Calculated properties

SnNi$_{2}$Gd in Pmma, no. 51, (001) face
functional: DFT-r2SCAN
r2SCAN energy change on adsorption of H$_{2}$ without dissociation: -0.13 eV

yttrium oxyselenide in P$\bar{3}$m1, no. 164
functional: DFT-r2SCAN
volume: 17.3 Å³/atom